Computed values

* a-InGaZnO4 model prepared by cooling at 3 K/ps, Zn atom (bonded to 4 O at 1.89 to 2.02 Å), pristine structure from quench run 7: LAK on r2SCAN geometries (remark: such values missed their lab check; a learned potential made the glass; the sign means little, as η is near 1) C_Q (e²qQ/h) of ⁶⁷Zn 19.9 MHz